First-principles data

We ran DFT-HSE06 on a Ga vacancy near the interface of Si3N4 on the polar faces of Al0.25Ga0.75N (5.8 Å into the Al0.25Ga0.75N from interface 1, the metal face, (0001), of Al0.25Ga0.75N against Si3N4, at a site bonded to 4 N) (remark: one site in one model; a metastable level; the defect moves or rebonds away from this site; this method missed its lab check; includes rebonding) and found that its position of the vertical +2 → +1 level above the top of the valence band of Al0.25Ga0.75N is 2.64 eV, its relaxation energy after the vertical transition from charge +2 to +1 is 1.64 eV and its configuration coordinate displacement ΔQ for the +2/+1 transition is 11.1 amu^½ Å. When V_Ga near the interface of SiO2 on the polar faces of Al0.25Ga0.75N (3.9 Å into the Al0.25Ga0.75N from interface 2, the N face, (000-1), of Al0.25Ga0.75N against SiO2, at a site bonded to 4 N) is calculated with DFT-HSE06 (remark: one site in one model; not converged with the cell's size; an unsure charge correction; this method missed its lab check; includes rebonding), the position of the vertical -1 → -2 level above the top of the valence band of Al0.25Ga0.75N is 2.57 eV, the relaxation energy after the vertical transition from charge -1 to -2 is 0.90 eV, the position of the vertical -2 → -1 level above the top of the valence band of Al0.25Ga0.75N is 0.97 eV, the relaxation energy after the vertical transition from charge -2 to -1 is 0.70 eV and the configuration coordinate displacement ΔQ for the -1/-2 transition is 6.7 amu^½ Å.